First-principles data

AuMgNa4 (I422, #97), V_Au×, calculated in a cell of 24 atoms
functional: GGA-PBE
mean density of states in a window of roughly ±0.4 eV centred on EF: 0.397 states/eV per atom

L12 Zn3Nb, Cd_Zn, substitution level 1/24
functional: GGA-PBEsol
mean density of states in a window of roughly ±0.4 eV centred on EF: 0.360 states/eV per atom

Co2Sc (Fd-3m, #227)
functional: GGA-PBE
mean density of states in a window of roughly ±0.4 eV centred on EF: 1.173 states/eV per atom
spin polarization near EF: -49.86 %
maximum atom-resolved spin moment: 1.228 Bohr magnetons

NbSbI (P-6m2, #187), Te_I, 25% Te doping
functional: MS2
mean density of states in a window of roughly ±0.4 eV centred on EF: 0.619 states/eV per atom

Ti6HfN7 (I4/mmm, #139), S_N (site 3 of 4), 14.3% S doping
functional: DFT-LDA
mean density of states in a window of roughly ±0.4 eV centred on EF: 0.393 states/eV per atom

Si4GeSn3 (P2, #3)
functional: DFT-LDA
mean density of states in a window of roughly ±0.4 eV centred on EF: 0.085 states/eV per atom

SnHfS2Te2 (P3m1, #156), Bi_Sn, doped at 1 in 4, biaxially strained by -0.5% in the (0001) plane
functional: rev-vdW-DF2
mean density of states in a window of roughly ±0.4 eV centred on EF: 0.350 states/eV per atom

SiMoN2 (P3m1, #156), Sn_Si, 25% Sn doping
functional: MS2
mean density of states in a window of roughly ±0.4 eV centred on EF: 0.156 states/eV per atom

tetragonal Al3Zr
functional: GGA-PBE
mean density of states in a window of roughly ±0.4 eV centred on EF: 0.271 states/eV per atom

Ti4Zr4N5 (P-4m2, #115), Pb_Ti (site 1 of 2), substitution level 1/8
functional: DFT-LDA
mean density of states in a window of roughly ±0.4 eV centred on EF: 0.564 states/eV per atom

AlSb (Cmcm, #63), Sb_Al×, calculated in a cell of 32 atoms
functional: GGA-PBEsol
mean density of states in a window of roughly ±0.4 eV centred on EF: 0.382 states/eV per atom

SiC(11-20) (P6_3/mmc, #194), 4.3 Å thin film
functional: GGA-PBEsol
remark: doubtful
mean density of states in a window of roughly ±0.4 eV centred on EF: 0.433 states/eV per atom